Calculated properties

PET-OMat-S (machine-learned potential) predicts that BaSr$_2$Sn$_3$O$_6$ [#5] (biaxially strained by -2.4% in the (001) plane) has a mean atomic volume of 18.1 Å^3/atom.

PBEsol predicts that GeSiCSn [Pmm2] has a mean atomic volume of 17.8 Å^3/atom.

optB88-vdW gives GaB$_2$As$_3$ [#156] a mean atomic volume of 17.5 Å^3/atom.

HSE06@PBE predicts that CuAu-ordered GaAlAs2 [P-4m2] (+2% biaxial strain in the (001) plane, other dimensions held) has a theoretical direct gap E$_g$,dir of 1.202 eV.

PET-MAD-S 1.6 (machine-learned potential) predicts that KSr2AsBr2 [P-6m2] has a mean atomic volume of 34.0 Å^3/atom.

r2SCAN+rVV10 gives MnCoPd$_3$Ni$_3$ [#115] (biaxially strained by +1% in the (001) plane) a density of states within about 0.2 eV of the Fermi energy of 0.579 states/eV per atom, a spin polarization ratio near the Fermi energy of -54.93 % and a highest spin moment of any atom of 3.833 Bohr magnetons.

PET-OMat-S (machine-learned potential) predicts that ZrGe$_2$SiO$_8$ [#35] has a lowest optical phonon frequency at Γ (imaginary shown as negative) of 55.43 cm-1.

PBE predicts that ZnTeO4 [F-43m] has an E$_f$ of -0.58 eV/atom.

PBEsol predicts that a two-dimensional crystal of GeBiInSe$_4$ (remark: doubtful) has an ionisation energy of 5.83 eV.

PBEsol predicts that ZrSi$_2$O$_6$ [#21] (biaxially strained by +2.4% in the (001) plane) (remark: doubtful) has a directional harmonic mean hole mass ⟨1/m$_h$*⟩⁻¹ of 1.976 m0.

PBEsol gives beta-Si$_3$N$_4$ [#176] (+2% [0001] uniaxial strain) a uniaxial stress σ (positive in tension) of 9.351 GPa.

GFN1-xTB (tight binding) gives CuPt-ordered In$_2$PAs a mean atomic volume of 27.2 Å^3/atom.

LAK gives Pt$_2$HgTe$_3$ [#164] (remark: doubtful: it includes the strain energy of another functional's geometry) an E$_f$ of -0.35 eV/atom.

MS2 predicts that a two-dimensional crystal of TiSSe has an E$_f$ of -1.32 eV/atom.

r2SCAN+D3(BJ) gives CuSbPCl [#156] a theoretical energy band gap of 0.69 eV.

PBE gives La$_2$PbS$_4$ [#122] (+1.5% [110] uniaxial strain) a mean lateral strain ε$_{lat}$ of -0.526 %.

PET-OMat-S (machine-learned potential) predicts that YSc$_2$N$_3$ [#15] has a mean atomic volume of 12.6 Å^3/atom.

rev-vdW-DF2 gives Ta$_4$Si$_3$Ge [#47] a density of states within about 0.2 eV of the Fermi energy of 0.424 states/eV per atom.

PBEsol predicts that HfSn$_2$SiO$_8$ [#47] (remark: without LO-TO splitting) has a top zone-centre optical mode of 863 cm-1.

LDA gives HfMoCN [#156] an E$_f$ of -0.86 eV/atom.

PBE predicts that SrNi2P2 [Immm] has an E$_f$ of -0.80 eV/atom.

HSE06@PBE gives WMoS3Se [P3m1] (-2% biaxial strain in the (0001) plane) a theoretical direct gap E$_g$,dir of 1.961 eV.

r²SCAN gives CoAg2Al3 [P3m1] (spins ferromagnetic) a magnetic moment of 0.00 Bohr magnetons per atom.

r²SCAN predicts that antiperovskite Sr$_3$SnO has a Hill shear modulus of 39.69 GPa, a Hill-averaged Young's modulus of 93.67 GPa, a C11 of 97.07 GPa, a C12 of 24.63 GPa and a C44 of 42.19 GPa.

PBE+U gives CsRb$_2$FeF$_5$ [#127] a magnetic moment of 0.44 Bohr magnetons per atom.

PW91 gives GaB$_3$N$_2$As$_2$ [#25] (in the unit cell of GaB$_3$N$_2$P$_2$) a theoretical direct gap E$_g$,dir of 0.973 eV.

r2SCAN+D3(BJ) gives Ta$_2$TiMoS$_8$ [#25] a unit-cell parameter a of 3.272 angstrom, a lattice parameter b of 12.19 angstrom, a lattice parameter c of 5.730 angstrom, a ρ of 5.539 g/cc, a nearest-neighbor distance averaged over all atoms of 2.435 angstrom and a shortest Ta–X distance (X in the first shell) of 2.451 angstrom.

r²SCAN predicts that InGa$_4$As$_5$ [#82] has a compression modulus of 70 GPa.

HSE06@PBE gives Tl$_2$Ga$_2$SeTe$_3$ [#42] (uniaxially strained by +1.5% along [100], zero transverse strain) (remark: doubtful: the k-points may have missed a band edge, or a crossing of bands) a theoretical energy band gap of 0.68 eV.

r²SCAN gives HfSiO$_4$ [#3] a theoretical direct gap E$_g$,dir of 5.307 eV.

r²SCAN predicts that TiOsP [#189] (under biaxial strain of -3% in the (10$\bar{1}$0) plane, other dimensions fixed) has a nearest-neighbor distance averaged over all atoms of 2.401 angstrom, a shortest Os–X distance (X in the first shell) of 2.316 angstrom and a maximum first-shell Os–neighbour separation r$_{max}$ of 2.895 angstrom.

r²SCAN predicts that SnSi$_3$O$_8$ [#12] (biaxially strained by +0.5% in the (100) plane) has a mean atomic volume of 8.8 Å^3/atom.